DFT results

Crystal; Symmetry; Functional; Energy of formation [eV/atom]
KSbS3; P21; r2SCAN+rVV10; -0.64
InRuSbO6; P42nm, no. 102; r2SCAN; -1.50
intermetallic FeCoNi3; Cmcm, no. 63; r2SCAN; -0.08
Ba4PdGa; C2/c; r2SCAN; -0.35
Hf2PtAs; P21/m; r2SCAN; -1.08
ordered MoTe0.5SeS0.5; P3m1, no. 156; r2SCAN+rVV10; -0.66
(NH4)2Co(H2P2O7)2·2H2O; P-1; r2SCAN+U+rVV10; -1.49
SrCdMnF6 (strontium cadmium manganese fluoride); P42nm, no. 102; r2SCAN+U; -3.17
Rb3LaNp2O9 (rubidium lanthanum neptunium oxide); P-3m1, no. 164; r2SCAN; -2.93
intermetallic MgPd2In; P4/mmm, no. 123; r2SCAN; -0.69
C20H24N4O8; P-1, no. 2; r2SCAN+rVV10; -0.38
Tl2WF7 (thallium tungsten fluoride); Cc, no. 9; r2SCAN+U; -2.51
HfZrCoAs (hafnium zirconium cobalt arsenide); P21/m, no. 11; r2SCAN; -0.80
Ca3AlSi3; C2/m; r2SCAN; -0.51
CeOs4B4 (cerium osmium boride); P42/n, no. 86; r2SCAN; -0.47
GaSn; Cmcm; r2SCAN; 0.14